[r2SCAN+rVV10] hydroxylated α-Al₂O₃ (0001) facet with bridge-bonded OH at a surface concentration of 15.3/nm², surface O atom (bonded to 2 Al, and to Zr of the adsorbate; accepting an H bond from O; level with the adsorbate-free surface's top heavy atom) beside the adsorbed product of the step O-H* + ZrCl4 → O-ZrCl3* + HCl, surface coverage 0.73 nm⁻² (remark: the product may have lower forms): minimum O–Al bond length = 1.84 Å, longest O–Al bond = 1.96 Å, bond length between surface O and adsorbate Zr = 1.98 Å, H···A distance as acceptor A in O–H···A = 2.24 Å